rhombohedral RbPt2S3 [R-3m], T = 300 K by r²SCAN → lattice thermal conductivity κL in the a direction 3.7 W m⁻¹ K⁻¹, lattice thermal conductivity κl in the b direction 3.7 W m⁻¹ K⁻¹, c-axis lattice thermal conductivity 0.58 W m⁻¹ K⁻¹
orthorhombic BaYAgS3 [Cmcm], T = 300 K by r²SCAN → lattice thermal conductivity κL in the a direction 2.9 W m⁻¹ K⁻¹, lattice thermal conductivity κl in the b direction 1.3 W m⁻¹ K⁻¹, c-axis lattice thermal conductivity 1.6 W m⁻¹ K⁻¹